| Crystal | Symmetry | Case | Functional | Remark | Result |
|---|---|---|---|---|---|
| gaseous GeH2(NMe2)2 | - | name: bis(dimethylamino)germane | binary-encounter-Bethe (BEB) theory on G0W0 levels//ωB97X-D3(BJ) | not checked against measurements | electron-impact TICS at 70 eV 21.6 Å²; electron-impact TICS at 100 eV 20.9 Å²; electron-impact TICS at 200 eV 16.3 Å²; electron-impact TICS at 500 eV 9.45 Å²; electron-impact TICS at 1000 eV 5.69 Å² |
| Ru(0001) with a (2×2) O adlayer at quarter-monolayer coverage in hcp hollows | - | band of the skeletal bend at N bonded to two C and two Ru (mixed with the antisymmetric Ru-N stretch of N bonded to two C and two Ru; the lower in wavenumber of 2 such; one mode per cell) at the reacting site after the step SiMe3(NMe2) → SiMe3* + NMe2*, simulation cell of 1.0 nm² | r2SCAN+rVV10 | the product may have lower forms | contribution of the assigned motion to the band 42 % |
| monoclinic ZrO2 | P21/c | Cl on O's site, on the O site with 3 Zr neighbours at a mean 2.09 Å, net spin 1 μB at charge 0 and 0 μB at charge -1 | r2SCAN + one-dimensional multiphonon theory with HSE06 coupling | one charge would lose its carrier to a band; such values missed their lab check badly, and real capture can be far faster | direct MPE electron capture cross section at 300 K (initial charge 0) 1e-15 cm² |
| HF/Si(111)-(2×2) (adatoms plus rest atoms) at 7.8 HF nm⁻², from the clean surface | - | cell area 1.53 nm² | r2SCAN+rVV10 | a rebuilt layer, which a real surface needn't reach; from a provisional projection | ⟨ICOHP⟩ of intact Si–Si back bonds, before modification, surface Si sites taking up 1 added H -5.23 eV; mean ICOHP per intact Si–Si back bond in the modified surface, surface Si carrying 1 added H -5.60 eV |
| surface AlH(CH3)2 splitting into AlH(CH3) and CH3, all adsorbed, on Al/Ni-terminated NiAl(110) precovered with 3.2 PF3 per nm² | - | A = 0.94 nm² | rev-vdW-DF2 | this method missed its lab check on clean surfaces' barriers | transition-state energy relative to the adsorbed reactant 0.37 eV; E_a of the reverse step, with the products adsorbed apart as the reference 0.49 eV; transition-state energy relative to the gas-phase reactant -1.24 eV; change in apparent activation energy relative to the clean surface, both measured from the gas phase 0.16 eV |
| bromine-doped cubic ZnS (space group F-43m), 1.56% S-site substitution, 4.0×10²⁰ cm⁻³ | - | without spin-orbit coupling, periodic arrangement of neutral dopant atoms, undoped bulk r2SCAN cell dimensions | r2SCAN meta-GGA | not checked against measurements | scattering potential of the dopant for conduction electrons (product of cell volume and r.m.s. matrix element, wave vector change 0.51 Å⁻¹, 0.81 eV from the band edge) 67 eV Å³ |
| wurtzite GaN | P63mc | pair made of manganese on the gallium site and a beryllium interstitial defect, ground-state configuration in each charge state | DD-r2SCAN | the pair may not be bound; not checked against measurements | E(2+/3+) - E_VBM 0.23 eV; dε(+3/+2)/dP, referenced to the VBM 2 meV/GPa; rate of change with pressure of E_C − E_T for the (+3/+2) level 36 meV/GPa |
| the reaction SiH3N(C(CH3)(NCH(CH3)2))(CH(CH3)2)* → iPr-amd* + SiH3* on Ni/Si-terminated NiSi(010) (axes b < a < c) | - | iPr-amd: N,N'-diisopropylacetamidinate | harmonic transition-state theory on r2SCAN+rVV10//rev-vdW-DF2 | the same calculation in rev-vdW-DF2 missed its lab check on barriers; the surface itself rearranges; the barrier may be too low, as DFT didn't follow the whole path | log10 of the reactive sticking probability at 300 °C 0.0 |
| a-Ga-Zn-O (cation ratio Ga:Zn = 1:5) | - | O atom (neighbours Zn at 1.88 Å (which has 4 O), Zn at 1.90 Å (4 O), Ga at 1.98 Å (5 O)), pristine, quenched model 6, 1 eV broadening, energies calibrated against the measured ZnO peak | r2SCAN with a full core hole | such values missed their lab check; a learned potential made the glass | oxygen K-edge XAS onset (0.25 Mb cross-section threshold) 531.66 eV; centre of gravity of the oxygen K-edge X-ray absorption spectrum over 528–548 eV 538.62 eV; location of the 1st of 4 maxima in the O K-edge absorption cross-section 533.8 eV; O K-edge absorption peak energy (2nd of 4 peaks) 537.5 eV; O K-edge absorption peak energy (3rd of 4 peaks) 544.7 eV; X-ray absorption peak energy E_p (O K edge, 4th of 4 peaks) 547.5 eV |
| Si3H8* dissociation to SiH3SiH2SiH2* + H* on the (10-12) face of Si-terminated NbSi2 carrying 3.9 N(CH3)2 per nm² | - | A = 1.53 nm² | r2SCAN+rVV10//rev-vdW-DF2 | the same calculation in rev-vdW-DF2 missed its lab check on clean surfaces' barriers; the surface itself rearranges; the layer rearranges into a higher form than its reference, and a lower one may exist; any barrier to entering the layer is left out; the top lies below the separated reactants or products | transition-state energy relative to the gas-phase reactant -0.52 eV |
| bare TiN(100) | - | O atom (bonded to S, and to Ti of the surface) of intact adsorbed SOCl2, coverage 0.86 per nm² | PBEsol ΔSCF on r2SCAN+rVV10 geometries | its lab check passed, but had no case like this; partly dissociated, with a bond stretched by over 18%; at best metastable, as a reacted form is lower | binding energy of the O 1s photoemission line (zero at the Fermi level, calibrated using one measured line) 531.27 eV |
| gaseous GeH2(thf) | - | name: dihydrido(tetrahydrofuran)germanium | binary-encounter-Bethe (BEB) theory on G0W0 levels//ωB97X-D3(BJ) | not checked against measurements | electron-impact TICS at 50 eV 16.9 Å²; electron-impact TICS at 70 eV 17.5 Å²; electron-impact TICS at 100 eV 16.7 Å²; electron-impact TICS at 200 eV 13.0 Å²; electron-impact TICS at 500 eV 7.51 Å²; electron-impact TICS at 1000 eV 4.52 Å² |